Simulation summary

Compound  Space group  Case  Method  Result
Cu2HgSe4Si  I-42m  -  WC  c44 29.92 GPa; Voigt-Reuss-Hill Poisson ratio ν_VRH 0.373; longitudinal sound speed in the polycrystalline material 4.068 km/s; polycrystalline transverse sound velocity 1.833 km/s; elastic Debye temperature θD 218.7 K
VNiGa  P63/mmc  -  PET-OMat-S (machine-learned potential)  c44 56.03 GPa; Voigt-Reuss-Hill Poisson ratio ν_VRH 0.310; longitudinal sound speed in the polycrystalline material 5.800 km/s; polycrystalline transverse sound velocity 3.046 km/s; elastic Debye temperature θD 433.6 K
TiMnIrSn  F-43m  -  DFT (r2SCAN)  c44 120.5 GPa; Voigt-Reuss-Hill Poisson ratio ν_VRH 0.280; longitudinal sound speed in the polycrystalline material 5.635 km/s; polycrystalline transverse sound velocity 3.113 km/s; elastic Debye temperature θD 419.6 K
ordered Sn0.1875Ge0.4375Si0.375  R3m  -  MACE-MPA-0 (machine-learned potential)  c44 29.09 GPa; Voigt-Reuss-Hill Poisson ratio ν_VRH 0.296; estimated Vickers hardness (empirical correlation) 4.937 GPa; longitudinal sound speed in the polycrystalline material 5.048 km/s; polycrystalline transverse sound velocity 2.719 km/s; elastic Debye temperature θD 312.2 K
ZnHgSi2P4  I-4  -  PET-OMat-S (machine-learned potential)  c44 61.17 GPa; Voigt-Reuss-Hill Poisson ratio ν_VRH 0.253; longitudinal sound speed in the polycrystalline material 5.569 km/s; polycrystalline transverse sound velocity 3.201 km/s; elastic Debye temperature θD 386.9 K
Al3BPSb3  R3m  -  PET-OMAD-S (machine-learned potential)  c44 25.16 GPa; Voigt-Reuss-Hill Poisson ratio ν_VRH 0.371; estimated Vickers hardness (empirical correlation) 2.486 GPa; longitudinal sound speed in the polycrystalline material 4.400 km/s; polycrystalline transverse sound velocity 1.995 km/s; elastic Debye temperature θD 230.6 K
I5In4Na  R-3m  -  PET-OMat-S (machine-learned potential)  c44 10.29 GPa; Voigt-Reuss-Hill Poisson ratio ν_VRH 0.318; longitudinal sound speed in the polycrystalline material 2.210 km/s; polycrystalline transverse sound velocity 1.142 km/s; elastic Debye temperature θD 109.5 K
Fe5Nb4Zr  P4/mmm  at 6 GPa  PET-OMat-S (machine-learned potential)  c44 52.80 GPa; Voigt-Reuss-Hill Poisson ratio ν_VRH 0.379; longitudinal sound speed in the polycrystalline material 5.579 km/s; polycrystalline transverse sound velocity 2.467 km/s; elastic Debye temperature θD 341.2 K
Ga2MgO6Sn  R3  -  SevenNet-0 (machine-learned potential)  c44 56.98 GPa; Voigt-Reuss-Hill Poisson ratio ν_VRH 0.321; longitudinal sound speed in the polycrystalline material 6.617 km/s; polycrystalline transverse sound velocity 3.401 km/s; elastic Debye temperature θD 512.1 K
Ir3Pt3W2  P-6m2  -  SevenNet-l3i5 (machine-learned potential)  c44 79.02 GPa; Voigt-Reuss-Hill Poisson ratio ν_VRH 0.360; longitudinal sound speed in the polycrystalline material 4.532 km/s; polycrystalline transverse sound velocity 2.119 km/s; elastic Debye temperature θD 286.7 K
Fr2TiH6  P-3m1  on the lattice of Fr2HfH6  PET-MAD-S 1.6+D3(BJ) (machine-learned potential)  c44 6.76 GPa; Voigt-Reuss-Hill Poisson ratio ν_VRH 0.147; longitudinal sound speed in the polycrystalline material 1.801 km/s; polycrystalline transverse sound velocity 1.159 km/s; elastic Debye temperature θD 137.1 K
InPtTi  P6_3/mmc  -  PET-MAD-S 1.6 (machine-learned potential)  c44 22.22 GPa; Voigt-Reuss-Hill Poisson ratio ν_VRH 0.390; longitudinal sound speed in the polycrystalline material 4.086 km/s; polycrystalline transverse sound velocity 1.735 km/s; elastic Debye temperature θD 225.8 K